Simulation summary

Calculations on the conversion of CuO(Me-amd) adsorbed on Cu(111) into surface-bound Cu(Me-amd) and one oxygen adatom (Me-amd: N,N'-dimethylacetamidinate) with r²SCAN+rVV10//rev-vdW-DF2 (remark: the same calculation in rev-vdW-DF2 missed its lab check) yield a barrier height from the adsorbed reactant to the transition state of 0.84 eV.